DFT results

formula & space group & system & method & remark & result \\
\hline
CuPN$_{2}$ & I$\bar{4}$2d & [001] axis strained by -3.6%, remaining dimensions unchanged & hybrid DFT (HSE06) & - & theoretical minimum direct band gap 3.618 eV \\
SrSn$_{2}$Br$_{5}$Cl & Cm & - & PET-OMAD-S (machine-learned potential) & without LO-TO splitting & highest Γ-point phonon frequency 172 cm⁻¹ \\
SrPdBr6 & R-3m & - & SOGGA11-X & - & theoretical minimum direct band gap 2.877 eV \\
Sc$_{2}$O$_{2}$Se & P$\bar{3}$m1 & -1% axial strain in the [0001] direction & rVV10 & without LO-TO splitting & highest Γ-point phonon frequency 487 cm⁻¹ \\
ZnAlAsS & R3m & biaxially strained by -2.4% in the (0001) plane & DFT (r2SCAN) & - & strain perpendicular to the (0001) plane 1.276 % \\
Sn5C4Ge & I-4 & - & hybrid DFT (HSE06) & - & theoretical band gap 1.04 eV \\
LaHBrI & R3m & pressure: 0.5 GPa & HSE06+D3 & - & lowest zone-center optical phonon frequency (negative if imaginary) 82.77 cm⁻¹ \\
Nb$_{2}$WMo$_{3}$ intermetallic & Cmm2 & - & DFT (PBEsol) & - & longitudinal wave speed c$_{L}$ in a polycrystal 5.811 km s⁻¹; transverse sound velocity v$_{t}$ of the polycrystalline aggregate 2.968 km s⁻¹; Debye temperature from elastic constants 392.5 K \\
NaAsS2 & Cc & - & DFT (PBEsol) & - & one-third of the trace of the high-frequency dielectric tensor 6.350; long-wavelength index of refraction (isotropic average) 2.520 \\
CuCdInS3 & Cm & - & PET-OMAD-S (machine-learned potential) & - & Hill-averaged shear modulus G$_{H}$ 21.04 GPa; Young's modulus (Voigt–Reuss–Hill average) 57.15 GPa; Poisson's ratio from the Hill-averaged bulk and shear moduli 0.358; longitudinal wave speed c$_{L}$ in a polycrystal 4.425 km s⁻¹; transverse sound velocity v$_{t}$ of the polycrystalline aggregate 2.079 km s⁻¹; Debye temperature from elastic constants 248.6 K \\
zirconium titanium tantalum silicide (ZrTi$_{3}$Ta$_{4}$Si$_{4}$) & I4mm & - & r2SCAN+SOC & - & formation energy from the elements -0.59 eV atom⁻¹ \\
cobalt aluminum silicide (Co$_{2}$Al$_{2}$Si) & P$\bar{3}$m1 & +1% axial strain in the [0001] direction & DFT (PBEsol) & without LO-TO splitting & highest Γ-point phonon frequency 389 cm⁻¹ \\
MAX-phase Ti$_{2}$GaN & - & fixed Ti$_{2}$AlN cell & r2SCAN+SOC & - & DOS within ~0.2 eV of E$_{F}$ 0.401 states/eV per atom \\
Rb$_{2}$As$_{2}$Cl$_{3}$F$_{5}$ & P1 & - & DFT (r2SCAN) & - & one-third of the trace of the high-frequency dielectric tensor 2.342; long-wavelength index of refraction (isotropic average) 1.530 \\
NbRh$_{2}$Zn intermetallic & P4/mmm & - & vdW-DF2 & - & lowest zone-center optical phonon frequency (negative if imaginary) 94.01 cm⁻¹ \\
CsRbNa$_{2}$Zr$_{2}$O$_{6}$ & Amm2 & - & DFT (r2SCAN) & - & mean atomic volume 17.2 A^3/atom \\
S1 Se1 Sr6 Te4 & No. 12 & - & PBE0 & - & theoretical band gap 3.13 eV \\
Ir$_{2}$PtNi intermetallic & I$\bar{4}$m2 & - & vdW-DF-cx & - & theoretical band gap 0.00 eV \\
InAl$_{3}$N$_{2}$P$_{2}$ & P3m1 & - & DFT (r2SCAN) & - & mean atomic volume 16.5 A^3/atom \\
InSnSb & P3m1 & -0.75% uniaxial strain along [0001] & DFT (LDA) & - & mean atomic volume 27.8 A^3/atom \\
MgCdPbZnSe4 & I-4 & +2% uniaxial strain along [110], other dimensions held & DFT (r2SCAN) & - & E(ε) − E(0) 2.038 meV per atom; σ$_{uniaxial}$ (tensile > 0) 1.131 GPa \\
WMoS4 & P-6m2 & - & r2SCAN+D3(BJ) & - & lowest zone-center optical phonon frequency (negative if imaginary) 28.99 cm⁻¹ \\
Mg3ZnTe4 & P-43m & - & DD-RSH-CAM & - & theoretical band gap 3.10 eV \\
calcium palladium oxide (Ca$_{2}$PdO$_{4}$) & Cmmm & - & hybrid DFT (HSE06) & - & volumetric mass density 4.189 g/cm³; avg. NN distance r$_{NN}$ 2.117 Å; a-axis lattice constant 6.803 Å; lattice constant b 9.182 Å; unit-cell parameter c 3.181 Å; average Ca-site bond length (6 nearest neighbors) 2.341 Å \\